[MACE-MPA-0 (machine-learned potential)] Bi3Cd2MnS6 (space group C2/m) (remark: not the ground state): lowest zone-center optical phonon frequency (negative if imaginary) = -29.18 cm⁻¹
[PET-OMat-S (machine-learned potential)] Co2AgSi4 (space group R-3m): lowest zone-center optical phonon frequency (negative if imaginary) = 59.04 cm⁻¹
[BEEF-vdW] UIrSb (space group F-43m): lowest zone-center optical phonon frequency (negative if imaginary) = 90.34 cm⁻¹
[SevenNet-0 (machine-learned potential)] As2CaCu2 (space group P4/nmm): lowest zone-center optical phonon frequency (negative if imaginary) = 40.03 cm⁻¹
[Stillinger-Weber (force field)] ordered Zn0.75Hg0.25S0.5Se0.5 (space group R3m): lowest zone-center optical phonon frequency (negative if imaginary) = 47.93 cm⁻¹
[SevenNet-l3i5 (machine-learned potential)] Cr2HfVN4 (space group R3m): lowest zone-center optical phonon frequency (negative if imaginary) = 76.97 cm⁻¹
[SevenNet-l3i5 (machine-learned potential)] Ag8Co (space group I4/mmm) (remark: not the ground state): lowest zone-center optical phonon frequency (negative if imaginary) = 86.82 cm⁻¹
[PET-OMAD-S (machine-learned potential)] Bi3In4PS4 (space group Cm): lowest zone-center optical phonon frequency (negative if imaginary) = 37.33 cm⁻¹
[DFT-PBEsol] wurtzite zinc oxide (space group P63mc): lowest zone-center optical phonon frequency (negative if imaginary) = 94.61 cm⁻¹
[SevenNet-l3i5 (machine-learned potential)] PdUZn4 (space group F-43m): lowest zone-center optical phonon frequency (negative if imaginary) = 40.90 cm⁻¹
[PET-OMat-S (machine-learned potential)] BiHfMg (space group P4/nmm): lowest zone-center optical phonon frequency (negative if imaginary) = 50.97 cm⁻¹
[PET-OMat-S (machine-learned potential)] Co4NiAl5 (space group P4/mmm): lowest zone-center optical phonon frequency (negative if imaginary) = 104.2 cm⁻¹
[DFT-PBEsol] CoCu5 (space group P2/m): lowest zone-center optical phonon frequency (negative if imaginary) = 105.2 cm⁻¹
[PET-OMat-S (machine-learned potential)] Ag2CuIn2 (space group C2/m): lowest zone-center optical phonon frequency (negative if imaginary) = 45.31 cm⁻¹
[SevenNet-l3i5 (machine-learned potential)] Fe2Ni3Ge (space group P-3m1): lowest zone-center optical phonon frequency (negative if imaginary) = 52.51 cm⁻¹
[MACE-MPA-0 (machine-learned potential)] Co2GeSiSr (space group I4mm): lowest zone-center optical phonon frequency (negative if imaginary) = 128.5 cm⁻¹